{"compound": "an O vacancy with added 2 H near the interface of monoclinic HfO2(001) on amorphous SiO2", "system": "2.0 Å into the amorphous SiO2 from interface 1", "method": "hybrid DFT (HSE06)", "remark": "one site in one model; this method missed its lab check", "Fermi level above the monoclinic HfO2 VBM at which charge states +2 and 0 have equal formation energy [eV]": 4.08}